r2SCAN+rVV10 predicts that triclinic C10H6N2O4 (P-1, #2) has an occupation n_2p per N atom of 1.8 and a VBM-referenced center of mass of the occupied N 2p partial DOS of -7.83 eV.

r2SCAN + SOC gives RbTlCdBr6 (P312) a bandgap (r2SCAN, SOC included) of 1.90 eV.

DFT (r2SCAN) predicts that tetragonal Pt5SnSi (P4/mmm, #123) (remark: metallic, and in good metals electrons carry most of the heat) has an electronic thermal conductivity κe at room temperature estimated using the Wiedemann-Franz law of 41 W/(m K), a B/G ratio of 2.94, a speed of sound (longitudinal) of 4.41 km s⁻¹, a vt of 2.14 km s⁻¹, a Debye sound velocity vD of 2.40 km s⁻¹, a Debye temperature (ΘD) of 284 K and a lower limit of lattice thermal conductivity of 0.76 W/(m K).

r2SCAN + SOC gives triclinic Na2CdPdCl6 (P1, #1) a spin-orbit-induced spin splitting in the valence band of 0.00 meV and a magnitude of the conduction-band spin splitting of 1 meV.

DFT (r2SCAN) predicts that monoclinic ZrTi3Rh6 (P2_1/m, #11) has a mean Bader charge on zirconium atoms of 1.67 e, a mean Bader charge on titanium atoms of 1.50 e and a mean Bader charge on rhodium atoms of -1.03 e.

DFT (r2SCAN) predicts that orthorhombic BaCaSn2O6 (Pmn2_1, #31) has a B/G ratio of 1.83, a speed of sound (longitudinal) of 6.53 km s⁻¹, a vt of 3.67 km s⁻¹, a Debye sound velocity vD of 4.08 km s⁻¹, a Debye temperature (ΘD) of 512 K and a lower limit of lattice thermal conductivity of 1.4 W/(m K).

r2SCAN+U predicts that Li4SrCu3F12 (Im-3) has a mean Bader charge on lithium atoms of 0.91 e, a mean Bader charge on strontium atoms of 1.73 e, a mean Bader charge on copper atoms of 1.40 e and a mean Bader charge on fluorine atoms of -0.80 e.

DFT (r2SCAN) predicts that monoclinic HfZrTiPd4As4 (Pm, #6) has a mean Bader basin volume V_Bader of Hf of 13.7 Å3, a mean Bader basin volume V_Bader of Zr of 13.8 Å3, a mean Bader basin volume V_Bader of Ti of 10.9 Å3, a mean Bader basin volume V_Bader of Pd of 18.1 Å3 and a mean Bader basin volume V_Bader of As of 20.8 Å3.